According to rev-vdW-DF2, CH3 adsorbed on Si-terminated tetragonal MoSi2(112) precovered with 6.5 Br per nm² (1.24 nm² cell) (remark: the surface itself rearranges; the layer rearranges into a higher form than its reference, and a lower one may exist; the layer has a lower arrangement that the search missed) has a shortest C–Si bond length between adsorbate and surface of 1.88 angstrom and a carbon–hydrogen bond length in the adsorbate of 1.10 angstrom.
At the rev-vdW-DF2 level, MeCpH adsorbed on Si-terminated ZrSi2(021) (axes c < a < b) (MeCpH: 1-methylcyclopentadiene) shows a shortest C–Si bond length between adsorbate and surface of 1.99 angstrom and a length of the longest C-C bond within the adsorbed species of 1.56 angstrom.
At the rev-vdW-DF2 level, atomic C on Si-terminated NiSi2(111) with 15.6 Si per nm² preadsorbed (1.15 nm² cell) (remark: the surface itself rearranges; an adsorbed state may be short-lived) shows a shortest C–Si bond length between adsorbate and surface of 1.79 angstrom.
According to rev-vdW-DF2, CH2CHCH2 on nickel-terminated δ-Ni2Si(100) (axes b < a < c) with a pre-existing silicon coverage of 13.4 atoms per nm² (1.05 nm² cell) has a shortest C–Si bond length between adsorbate and surface of 1.92 angstrom, a longest carbon-hydrogen bond length in the adsorbate of 1.11 angstrom and a d(C–C) in the adsorbate of 1.54 angstrom.
At the rev-vdW-DF2 level, CH3 adsorbed on Si-terminated NbSi2(10-12) precovered with 9.1 Cl per nm² (1.53 nm² cell) (remark: the surface itself rearranges; the layer rearranges into a higher form than its reference, and a lower one may exist; the layer has a lower arrangement that the search missed; the search may have missed a lower arrangement of the layer; may include a further rebuilding of the surface) shows a shortest C–Si bond length between adsorbate and surface of 1.87 angstrom and a longest carbon-hydrogen bond length in the adsorbate of 1.10 angstrom.